As measured, unstrained PbS (rocksalt, Fm-3m) has a smallest direct gap of 0.41 eV (300 K, direct). According to HSE06@PBE, galena (PbS) (space group Fm-3m) (+2.4% shear strain between [001] and [110]) has a computed lowest direct band-gap energy E_dir of 0.839 eV.
At the DFT (PBE) level, Al4AgNi2Ru (space group No. 166) shows an average volume per atom of 14 A^3/atom.
At the DFT (PBE) level, Ba2TiSnO6 (space group Fm-3m) shows an average volume per atom of 14 A^3/atom.
At the TPSS level, cubic SrRuO3 (space group Pm-3m) (remark: not the ground state; doubtful: it includes the strain energy of another functional's geometry) shows a formation enthalpy of -1.8 eV atom⁻¹.